Within PET-OMat-S (machine-learned potential), ScAlSi$_{2}$ (space group P-3m1, no. 164) (on the lattice of YAlSi2) is found to have a bulk modulus of 57 GPa.
YAgAl (space group C2/m, no. 12) was studied in DFT (PBEsol), where its bulk modulus equals 84 GPa.
IrSn (space group R-3m) was studied in DFT (r2SCAN), where its bulk modulus equals 173 GPa.
Within SevenNet-l3i5 (machine-learned potential), ScInPbBr$_{6}$ (space group P312, no. 149) is found to have a bulk modulus of 10 GPa.
V$_{3}$IrNi$_{3}$Si$_{5}$ (space group R3m, no. 160) was studied in MACE-MPA-0 (machine-learned potential), where its bulk modulus equals 134 GPa.
Zr$_{2}$C (space group P-3m1, no. 164) was studied in PET-MAD-S 1.6 (machine-learned potential), where its bulk modulus equals 105 GPa.
ordered Mg$_{5}$N$_{2}$Se$_{0.5}$S$_{1.5}$ (space group P1, no. 1) was studied in hybrid DFT (HSE06), where its bulk modulus equals 90 GPa.
SrAu$_{2}$Se$_{2}$ (space group C2/c, no. 15) was studied in PET-OMat-S (machine-learned potential) (remark: doubtful), where its bulk modulus equals 29 GPa.